Calculated properties

* Ca2LaMn2O7 (I4/mmm): r2SCAN+U heat of formation -2.9 eV atom⁻¹